DFT results

DD-RSH-CAM gives Au incorporated on the B sublattice (AuB) in zinc-blende BP (F-43m) (remark: spin-orbit coupling matters here, and is left out; less sure for a partly filled d or f shell; a charge may not be stable) a (+2/+1) CTL above the VBM of 0.09 eV and a (+2/+1) CTL below the CBM of 1.86 eV.
r2SCAN molecular dynamics predicts that the recoil ejection of H from the surface of initially bare Si(100), with buckled dimers (p(2×2)), then modified (added HBr: 5.1 per nm²) (kick along the outward normal to the H atom, which has 1 H-Si bond to the surface and lies 1.07 Å below the highest atom, 1.18 nm² cell at 0 K, one trajectory after a recoil of 3.932 eV) has a spin moment inside the atomic spheres of the hydrogen at 2.04 fs of 0.00 μ_B, a spin moment inside the atomic spheres of the hydrogen at 4.53 fs of 0.00 μ_B, a spin moment inside the atomic spheres of the hydrogen at 8.01 fs of 0.29 μ_B, a spin moment inside the atomic spheres of the hydrogen at 14.46 fs of 0.34 μ_B, a spin moment inside the atomic spheres of the hydrogen at 54.9 fs of 0.33 μ_B and a spin moment inside the atomic spheres of the hydrogen at 72.96 fs of 0.34 μ_B.
ωB97M-V/C-PCM//B3LYP-D4 gives F⁻-induced Ge-Si bond rupture with NH4⁺ present in the GeH(SiH3)(OH)-SiH3 cluster model of SiGe in aqueous media (3 further explicit waters, etchant at 1 mol/L, its parts already together, direct path with no adduct) (remark: this method missed its lab check; the change with temperature is unreliable; rough, as its top isn't a saddle; ωB97M-V's barriers for Ge and SiGe are far above those from measured etch rates) a log₁₀(k_TST/s⁻¹) per bond (80 °C, [preassociated etchant] = 1 M) of -8.0.
HSE06 gives Rh incorporated on the Ga sublattice (RhGa) in beta-Ga2O3 (C2/m) (charge +1, spin 1/2, on the Ga site with 6 O at a mean 2.00 Å, about Cs symmetry, nucleus: Ga with 6 O at 1.92 to 2.10 Å, 3.08 Å from the atom with the most spin, mean of 2 alike) (remark: the isotropic part lacks core polarization) an A_iso(⁶⁹Ga) of -7.94 MHz and a ⁶⁹Ga anisotropic hyperfine parameter b (A∥ = a + 2b) of 0.45 MHz.
r2SCAN predicts that an O atom (bonded to 3 Ga; 2.66 Å from the defect) at interstitial H (charge -1; as H on metal; nearest metals Ga at 1.5 Å, Ga at 3.0 Å, Ga at 3.0 Å, Ga at 3.2 Å and Ga at 3.3 Å) in non-crystalline In-Ga oxide of metal composition In:Ga = 1:5 (remark: not checked against measurements; a learned potential made the glass; usually not the lowest form at this charge; without the cell's charged background, about 0.2 eV higher per unit of positive charge; with the core hole its sign may differ) has an initial-state O 1s core-level binding energy shift relative to the O average in the defect-free film of 0.59 eV and an initial-state O 1s core-level shift (CLS) from the same atom's binding energy in the pristine structure of -0.12 eV.
ωB97X-V predicts that the reactant complex of the gas-phase protolysis Ni(acac)2 + HCOOH → Ni(HCOO)(acac) + Hacac (triplet; Hacac: acetylacetone (enol), acac: acetylacetonate) has a r(Ni–O) of the scissile bond of 1.99 Å, a Ni-O Mayer bond order (bond broken by the reaction) of 0.79, a r(H–O) of the scissile bond of 1.03 Å, a H-O Mayer bond order (bond broken by the reaction) of 0.86, a Ni-O internuclear distance for the bond formed in going from reactants to products of 2.13 Å and a Mayer bond order of the Ni–O bond formed in the reaction of 0.29.
r2SCAN on r2SCAN+rVV10 geometries predicts that a W atom (in F4W; bonded to 4 F, and to 3 Ge of the surface) of the adsorbed product of the step WF5* → WF4* + F* (earlier: WF6 dissociates at its bond to F) on Ge(100)-p(2×2) (clean, buckled dimers) (coverage 0.78 per nm²) (remark: the product may have lower forms; less sure, as electrons probably drifted into a level that the hole pulls down) has a Bader charge on W in the core-hole state, including the charge of the hole of 1.93 e and an adsorbate's uptake of Bader electrons in response to core ionisation (overstates the charge transfer) of 1.03.
HISS gives a complex of P incorporated on the Si sublattice and a H interstitial defect (P_Si–H_i) in quartz (SiO2) (P3221) (net spin 1 μB at charge +1 and 0 μB at charge 0, in a metastable form at charge +1) (remark: one charge is never the lowest (negative U); such values missed their lab check) a Franck–Condon relaxation energy in charge state +1 after a vertical transition from charge state 0 of 3.09 eV and a Franck–Condon relaxation energy in charge state 0 after a vertical transition from charge state +1 of 3.99 eV.